Simulation summary

CsFeI$_3$ in C2/m, monoclinic by SCAN+rVV10 (remark: doubtful) -> average electron effective mass 4.26 mₑ
CrB-type VB in Cmcm, (100) surface, 9.0 Å film by LDA (VWN) (remark: doubtful: it includes the strain energy of another functional's geometry) -> γ$_{surf}$ 4.92 J m⁻²
TiV3O8 in Immm by WC -> magnetic moment per atom 0.25 μ_B/atom
AgAu5Zn3Ga6 in C2/m, far pair by HSE12 -> density of states within about 0.4 eV of the Fermi energy 0.299 states/eV per atom
HfTiPd in Pnma, orthorhombic by SevenNet-0 (machine-learned potential) -> bulk modulus B$_0$ 137 GPa
Bi$_2$InSb$_3$Te$_9$ in P3m1, trigonal, germanium-on-bismuth substitution (site 1 of 2), 1 in 6 by r²SCAN+rVV10 -> ΔE$_{sub}$ 0.83 eV
L12 TaRh$_3$ by optB88-vdW (remark: doubtful: it includes the strain energy of another functional's geometry) -> ΔE$_f$ -0.62 eV/atom
Mg$_2$Si in Fm-3m, cubic by HSEsol -> median of the optical transition energies 3.426 eV
ScPt$_2$Ag in I4/mmm, tetragonal, tantalum-on-scandium substitution, 1 in 8 by r²SCAN+SOC -> density of states within about 0.4 eV of the Fermi energy 0.345 states/eV per atom
PtNiAl$_3$ in P3m1, trigonal by PET-OMat-S (machine-learned potential) -> bulk modulus B$_0$ 140 GPa
HfVS$_2$Se$_2$ in Pm, monoclinic, two-dimensional (2D) nanosheet, 1 layer by HSE06+D3(BJ) (remark: doubtful) -> work function 6.22 eV
Hf$_2$PdCu in P4/mmm, tetragonal, (110)-oriented surface, 6.9 Å film by DFT-r2SCAN -> density of states within about 0.2 eV of the Fermi energy 1.302 states/eV per atom
CdIn$_7$P$_4$As$_3$Sb in P1, triclinic, middle pair by WC (remark: doubtful: it includes the strain energy of another functional's geometry) -> pair association energy (negative favors association) 0.082 eV
KTeOF3 in P21, neutral F vacancy (site 1 of 3), 24-atom cell by DFT (LDA) -> total spin moment m$_s$ of the cell 1.001 μB, largest local spin magnetic moment μ$_{spin}$ 0.319 μB
Ti$_5$V$_3$C$_2$N$_2$ in Cm, monoclinic by DFT-r2SCAN -> density of states within about 0.4 eV of the Fermi energy 0.546 states/eV per atom
MgTa$_2$Pd$_9$ in P4/mmm, tetragonal, neutral tantalum on the palladium site (site 3 of 4), 24-atom cell by r²SCAN+D3(BJ) -> density of states within about 0.4 eV of the Fermi energy 0.362 states/eV per atom